Computed values

Ba3HfZr2O9 [P-3m1]
functional: optB88-vdW
remark: doubtful
directionally averaged hole effective mass (harmonic mean): 1.270 m_e

Mg2Cd3HgS6 [P3m1]
functional: mBEEF
directionally averaged hole effective mass (harmonic mean): 0.484 m_e

ordered Rb2PdAs0.5P1.5 [Pm]
functional: DFT (PBEsol)
remark: doubtful
directionally averaged hole effective mass (harmonic mean): 0.547 m_e

PbTi4O9 [C2]
functional: r²SCAN+rVV10
directionally averaged hole effective mass (harmonic mean): 3.028 m_e

La2ScInO6 [R-3]
functional: DFT-LDA
directionally averaged hole effective mass (harmonic mean): 1.211 m_e

HfAuAl [F-43m]
functional: rSCAN
directionally averaged hole effective mass (harmonic mean): 0.943 m_e

Mg2HgZn3S6 [P3m1]
functional: r²SCAN-L
directionally averaged hole effective mass (harmonic mean): 0.577 m_e

ordered RbIBr0.5Cl0.5 [P-1], 2 + 2 superlattice
functional: DFT (PBEsol)
directionally averaged hole effective mass (harmonic mean): 2.187 m_e
Voigt–Reuss–Hill shear modulus: 3.98 GPa
Hill-averaged Young's modulus: 10.54 GPa
Hill-averaged Poisson ratio: 0.323
polycrystalline P-wave velocity: 2.068 km/s
aggregate shear-wave velocity VS: 1.057 km/s